ionization of the monoanion [Ta(O₂)(OH)₄(H₂O)]⁻ to the dianion [Ta(O₂)(OH)₅]²⁻ and H⁺ in aqueous media, ligand, in any protonation state: peroxide by r²SCAN-D4/SMD//B3LYP-D4 with no outer waters and a literature proton hydration energy (remark: the same calculation in ωB97M-V/SMD missed its lab check; the method's mean absolute error on like measurements is 4.0 log units) => pKa at 25 °C 9.7
formation of [BiCl(OH)(H₂O)₄]⁺(aq) from [BiCl(H₂O)₇]²⁺(aq) with release of H⁺ and 2 H₂O into solution by DLPNO-CCSD(T)/CBS//B3LYP-D4 plus ωB97M-V/SMD solvation with no outer waters and a literature proton hydration energy (remark: the same calculation in ωB97M-V/SMD missed its lab check; the method's mean absolute error on like measurements is 4.4 log units) => pKa at 25 °C -1.5